First-principles data

CsLiSe (space group P-6m2) was studied in PBEsol+D3(BJ), where its K_0 equals 26 GPa.
MgMoO4 (magnesium molybdate) (space group Cmcm) was studied in PET-OMAD-S (machine-learned potential), where its K_0 equals 58 GPa.
Within rVV10, S4Se2Sn2Ti (space group P-3m1) is found to have a K_0 of 37 GPa.
Cu2Ga2O3S (space group Cm) was studied in PBEsol, where its K_0 equals 107 GPa.
Within BEEF-vdW, Nb3Pd (space group Pm-3n) is found to have a K_0 of 181 GPa.
Within PET-OMAD-S (machine-learned potential), Ba2SnS3 (space group P-3m1) is found to have a K_0 of 50 GPa.
CoV2 (space group I4/mcm) was studied in PBEsol, where its K_0 equals 225 GPa.
AgPdO2 (space group Pmmm) was studied in PBEsol, where its K_0 equals 140 GPa.